First-principles data

formula  symmetry  theory  ΔHf [eV/atom]
CuAuSbTe  R-3m  r²SCAN  0.00